DFT results

| Crystal | Symmetry | Case | Theory | Remark | Result |
|---|---|---|---|---|---|
| non-crystalline In-Ga oxide of metal composition In:Ga = 1:5 | - | O atom (bonded to 1 In and 2 Ga at 1.85 to 2.07 Å), defect-free, quenched sample 6 | r2SCAN | such values missed their lab check; a learned potential made the glass | quadrupole coupling C_Q of ¹⁷O 5.94 MHz; field-gradient asymmetry η 0.39 |
| Ti$_{2}$N | P4$_{2}$/mnm | iron impurity atoms dissolved, rich limits set by the pure elements or spontaneous vacancies, ignoring other compounds | RPBE on r2SCAN geometries | not checked against measurements | equilibrium activation energy of diffusion as an interstitial, from its most stable site (Ti-rich) 1.62 eV; equilibrium activation energy of diffusion as an interstitial, from its most stable site (N-rich) 3.30 eV |